RPBE predicts that chromium diffusion along the Σ5 (310)[001] symmetric tilt grain boundary in fcc gold (remark: the same calculation in r2SCAN missed its lab check) has an energy penalty for substitutional occupancy by Cr relative to its most stable state there of 0.00 eV and an energy of the Cr–vacancy complex on Au sites above the most stable Cr configuration there of 0.15 eV. RPBE//rev-vdW-DF2 predicts that Mo(321) slab with a NO adsorbate layer (1.11 nm² surface supercell) (remark: the surface itself rearranges; lies above a mixture of thinner and denser layers in rev-vdW-DF2) has a mean adsorption energy per adsorbate at 14.4 per nm² (negative values mean binding) of -2.00 eV. CCSD(T)//ωB97X-D3(BJ) predicts that the gas-phase dissociative ionization e⁻ + CF3CH2 → CF3 + CH2⁺ + 2 e⁻ (parent molecule: 2,2,2-trifluoroethyl radical) (remark: not checked against measurements) has a thermochemical onset at 0 K of 14.92 eV. PBEsol on r²SCAN geometries gives interstitially incorporated Co in amorphous HfO₂ (mean over the most stable site of each cell) (remark: not checked against measurements; a learned potential made the glass) a (2+/+) double donor level above the valence band of 1.97 eV.